DFT results

According to r2SCAN+rVV10, La₂Pd₂Cd (space group P4/mbm, no. 127) has a net spin moment of 0.00 μ_B/atom.

At the r2SCAN+rVV10 level, La2TiTeS4 (space group Pnma) shows a formation energy per atom of -1.99 eV atom⁻¹.

According to r2SCAN+rVV10, RaWS₄ (space group I4̄, no. 82) has a net spin moment of 0.00 μ_B/atom.

According to r2SCAN, Na₃LiMo₂O₈ (space group P4₃32, no. 212) has an atomic volume of 12.6 A^3/atom.

At the the study of a defect (r2SCAN+rVV10, against HSE06's band edges) level, interstitial H in Cs3Ir2Br9 (space group P-3m1) shows an E_form (mid-gap Fermi level, growth conditions favoring the defect) of 0.98 eV.

At the PBEsol level, Ge: germanium with 1 As added and 2 Ge removed, in charge state +1, structure 04aa50 shows an energy change from the start of -0.39 eV.

According to r2SCAN+U, scaled to measurement, LiCdPO₄ (space group I4̄, no. 82) has a Mn²⁺ emission energy (r2SCAN+U) of 2.37 eV.

At the r2SCAN+rVV10 level, CoFe₂AsTe₅ (space group P1̄, no. 2) shows a maximum atomic magnetic moment μ_max of 0.79 μB, a magnetisation μ0M of 0.06 T, a magnitude of the spin polarisation P at the Fermi energy of 99 % and an energy by which FM order is favored over the best competing order of 5 meV per magnetic atom.

At the r2SCAN level, the ThCuGeP(102) surface (space group P4/nmm, no. 129) shows a molecular NH₃ adsorption energy (DFT, r2SCAN) of -1.06 eV.

According to r2SCAN, V₇Fe₁₄Ga₃Ge₄ (space group Immm, no. 71) has a calculated Eg of 0.00 eV.

According to r2SCAN+rVV10, gallium vanadate (space group Cmcm, no. 63) has a density ρ of 4.52 g/cm³ and an energy of cohesion of 5.60 eV atom⁻¹.

At the HSE06 level, Zn2P2S6 (space group C2/m) shows a calculated minimum direct band gap of 3.57 eV.